Formula  Case  Theory  Remark  O 1s core-level binding energy shift relative to the O average in the defect-free film [eV]
underdense amorphous InGaZnO4 of density 4.75 g/cm³  O atom (neighbours Ga at 1.82 Å (which has 3 O), Ga at 1.89 Å (4 O), In at 2.22 Å (5 O); 2.98 Å from the defect) at an O vacancy (charge +2; the missing O was bonded to 1 Ga and 2 Zn; nearest metals Ga at 2.5 Å, Zn at 2.8 Å, Zn at 2.9 Å, In at 3.0 Å and Ga at 3.7 Å)  r²SCAN ΔSCF  not checked against measurements; a learned potential made the glass; without the cell's charged background, about 0.2 eV higher per unit of positive charge  1.03